Computed values

TiIr2 (C2/m)
functional: DFT (r2SCAN)
Ti 3d contribution to N(E<sub>F</sub>) in states per eV per Ti atom: 0.39
Ir 5d contribution to N(E<sub>F</sub>) in states per eV per Ir atom: 0.39

tetragonal CaIrSn<sub>5</sub> (P4/mmm, No. 123)
functional: DFT (r2SCAN)
Ca 3d contribution to N(E<sub>F</sub>) in states per eV per Ca atom: 0.11
Ir 5d contribution to N(E<sub>F</sub>) in states per eV per Ir atom: 0.36
Sn 5s contribution to N(E<sub>F</sub>) in states per eV per Sn atom: 0.077
Sn 5p contribution to N(E<sub>F</sub>) in states per eV per Sn atom: 0.25

orthorhombic YNi<sub>2</sub>Sn (Pmma, No. 51)
functional: DFT (r2SCAN)
Y 4d contribution to N(E<sub>F</sub>) in states per eV per Y atom: 0.51
Ni 3d contribution to N(E<sub>F</sub>) in states per eV per Ni atom: 0.52
Sn 5s contribution to N(E<sub>F</sub>) in states per eV per Sn atom: 0.074
Sn 5p contribution to N(E<sub>F</sub>) in states per eV per Sn atom: 0.45

Mo2C (Pnnm)
functional: DFT (r2SCAN)
Mo 4d contribution to N(E<sub>F</sub>) in states per eV per Mo atom: 0.77
C 2p contribution to N(E<sub>F</sub>) in states per eV per C atom: 0.089

monoclinic Sr<sub>2</sub>Ru<sub>2</sub>Ge<sub>2</sub>N (C2/m, No. 12)
functional: DFT (r2SCAN)
Sr 4d contribution to N(E<sub>F</sub>) in states per eV per Sr atom: 0.28
Ru 4d contribution to N(E<sub>F</sub>) in states per eV per Ru atom: 0.63
Ge 4s contribution to N(E<sub>F</sub>) in states per eV per Ge atom: 0.020
Ge 4p contribution to N(E<sub>F</sub>) in states per eV per Ge atom: 0.26
N 2p contribution to N(E<sub>F</sub>) in states per eV per N atom: 0.24

orthorhombic DyPtGe<sub>2</sub> (Immm, No. 71)
functional: DFT (r2SCAN)
Dy 5d contribution to N(E<sub>F</sub>) in states per eV per Dy atom: 0.38
Pt 5d contribution to N(E<sub>F</sub>) in states per eV per Pt atom: 0.15
Ge 4s contribution to N(E<sub>F</sub>) in states per eV per Ge atom: 0.029
Ge 4p contribution to N(E<sub>F</sub>) in states per eV per Ge atom: 0.19

orthorhombic LiCeZrS<sub>4</sub> (Imma, No. 74)
functional: DFT (r2SCAN)
Ce 5d contribution to N(E<sub>F</sub>) in states per eV per Ce atom: 0.024
Ce 4f contribution to N(E<sub>F</sub>) in states per eV per Ce atom: 1.97
Zr 4d contribution to N(E<sub>F</sub>) in states per eV per Zr atom: 0.12
S 3p contribution to N(E<sub>F</sub>) in states per eV per S atom: 0.006

L12 Pd3Au (Pm-3m)
functional: DFT (r2SCAN)
Pd 4d contribution to N(E<sub>F</sub>) in states per eV per Pd atom: 1.23
Au 5d contribution to N(E<sub>F</sub>) in states per eV per Au atom: 0.18

cubic Pd<sub>4</sub>InSn<sub>12</sub> (Im-3, No. 204)
functional: DFT (r2SCAN)
Pd 4d contribution to N(E<sub>F</sub>) in states per eV per Pd atom: 0.077
In 5s contribution to N(E<sub>F</sub>) in states per eV per In atom: 0.059
In 5p contribution to N(E<sub>F</sub>) in states per eV per In atom: 0.085
Sn 5s contribution to N(E<sub>F</sub>) in states per eV per Sn atom: 0.043
Sn 5p contribution to N(E<sub>F</sub>) in states per eV per Sn atom: 0.43

orthorhombic Sc<sub>6</sub>Ir<sub>5</sub>Al (Immm, No. 71)
functional: DFT (r2SCAN)
Sc 3d contribution to N(E<sub>F</sub>) in states per eV per Sc atom: 0.043
Ir 5d contribution to N(E<sub>F</sub>) in states per eV per Ir atom: 0.17
Al 3p contribution to N(E<sub>F</sub>) in states per eV per Al atom: 0.12

orthorhombic TaFeNiRh (Pmmm, No. 47)
functional: DFT (r2SCAN)
Ta 5d contribution to N(E<sub>F</sub>) in states per eV per Ta atom: 0.24
Fe 3d contribution to N(E<sub>F</sub>) in states per eV per Fe atom: 0.61
Ni 3d contribution to N(E<sub>F</sub>) in states per eV per Ni atom: 0.23
Rh 4d contribution to N(E<sub>F</sub>) in states per eV per Rh atom: 0.15

tetragonal Mg<sub>2</sub>RhAl<sub>4</sub>Ge<sub>2</sub> (I4/mmm, No. 139)
functional: DFT (r2SCAN)
Rh 4d contribution to N(E<sub>F</sub>) in states per eV per Rh atom: 0.064
Al 3p contribution to N(E<sub>F</sub>) in states per eV per Al atom: 0.14
Ge 4s contribution to N(E<sub>F</sub>) in states per eV per Ge atom: 0.016
Ge 4p contribution to N(E<sub>F</sub>) in states per eV per Ge atom: 0.14

monoclinic MgNi<sub>3</sub>P<sub>2</sub> (C2/m, No. 12)
functional: DFT (r2SCAN)
Ni 3d contribution to N(E<sub>F</sub>) in states per eV per Ni atom: 0.54
P 3p contribution to N(E<sub>F</sub>) in states per eV per P atom: 0.34

orthorhombic Ti<sub>4</sub>InN (Cmcm, No. 63)
functional: DFT (r2SCAN)
Ti 3d contribution to N(E<sub>F</sub>) in states per eV per Ti atom: 0.81
In 5s contribution to N(E<sub>F</sub>) in states per eV per In atom: 0.010
In 5p contribution to N(E<sub>F</sub>) in states per eV per In atom: 0.12
N 2p contribution to N(E<sub>F</sub>) in states per eV per N atom: 0.047

tetragonal BaMg<sub>4</sub>In<sub>8</sub> (I4/mmm, No. 139)
functional: DFT (r2SCAN)
Ba 5d contribution to N(E<sub>F</sub>) in states per eV per Ba atom: 0.43
In 5s contribution to N(E<sub>F</sub>) in states per eV per In atom: 0.13
In 5p contribution to N(E<sub>F</sub>) in states per eV per In atom: 0.35

monoclinic Rb<sub>2</sub>Te<sub>2</sub>Se<sub>3</sub> (C2/m, No. 12)
functional: r²SCAN+rVV10
Te 5s contribution to N(E<sub>F</sub>) in states per eV per Te atom: 0.022
Te 5p contribution to N(E<sub>F</sub>) in states per eV per Te atom: 0.67
Se 4p contribution to N(E<sub>F</sub>) in states per eV per Se atom: 0.16

monoclinic La<sub>2</sub>Ru<sub>2</sub>Si<sub>2</sub>C (C2/m, No. 12)
functional: DFT (r2SCAN)
La 5d contribution to N(E<sub>F</sub>) in states per eV per La atom: 0.46
La 4f contribution to N(E<sub>F</sub>) in states per eV per La atom: 0.064
Ru 4d contribution to N(E<sub>F</sub>) in states per eV per Ru atom: 0.40
Si 3p contribution to N(E<sub>F</sub>) in states per eV per Si atom: 0.24
C 2p contribution to N(E<sub>F</sub>) in states per eV per C atom: 0.12

cubic Cu<sub>4</sub>MnCl<sub>6</sub>F (F-43m, No. 216)
functional: r²SCAN+U
Cu 3d contribution to N(E<sub>F</sub>) in states per eV per Cu atom: 1.40
Mn 3d contribution to N(E<sub>F</sub>) in states per eV per Mn atom: 0.21
Cl 3p contribution to N(E<sub>F</sub>) in states per eV per Cl atom: 0.32
F 2p contribution to N(E<sub>F</sub>) in states per eV per F atom: 0.17

tetragonal LaSc<sub>5</sub>Mg<sub>4</sub> (P4/mmm, No. 123)
functional: DFT (r2SCAN)
La 5d contribution to N(E<sub>F</sub>) in states per eV per La atom: 0.69
La 4f contribution to N(E<sub>F</sub>) in states per eV per La atom: 0.092
Sc 3d contribution to N(E<sub>F</sub>) in states per eV per Sc atom: 1.09

monoclinic Hf<sub>2</sub>Pd<sub>4</sub>Cu<sub>3</sub> (C2/m, No. 12)
functional: DFT (r2SCAN)
Hf 5d contribution to N(E<sub>F</sub>) in states per eV per Hf atom: 0.78
Pd 4d contribution to N(E<sub>F</sub>) in states per eV per Pd atom: 0.16
Cu 3d contribution to N(E<sub>F</sub>) in states per eV per Cu atom: 0.091

monoclinic Ag<sub>5</sub>Au<sub>2</sub>Zn<sub>5</sub> (C2/m, No. 12)
functional: DFT (r2SCAN)
Ag 4d contribution to N(E<sub>F</sub>) in states per eV per Ag atom: 0.035
Au 5d contribution to N(E<sub>F</sub>) in states per eV per Au atom: 0.055
Zn 3d contribution to N(E<sub>F</sub>) in states per eV per Zn atom: 0.005

orthorhombic CaLaNi<sub>10</sub> (Pmmm, No. 47)
functional: DFT (r2SCAN)
Ca 3d contribution to N(E<sub>F</sub>) in states per eV per Ca atom: 0.14
La 5d contribution to N(E<sub>F</sub>) in states per eV per La atom: 0.22
La 4f contribution to N(E<sub>F</sub>) in states per eV per La atom: 0.045
Ni 3d contribution to N(E<sub>F</sub>) in states per eV per Ni atom: 0.71

CoAl4 (Cmmm)
functional: DFT (r2SCAN)
Co 3d contribution to N(E<sub>F</sub>) in states per eV per Co atom: 0.26
Al 3p contribution to N(E<sub>F</sub>) in states per eV per Al atom: 0.15

trigonal LiYPd<sub>2</sub>P<sub>2</sub> (P-3m1, No. 164)
functional: DFT (r2SCAN)
Y 4d contribution to N(E<sub>F</sub>) in states per eV per Y atom: 0.46
Pd 4d contribution to N(E<sub>F</sub>) in states per eV per Pd atom: 0.36
P 3p contribution to N(E<sub>F</sub>) in states per eV per P atom: 0.48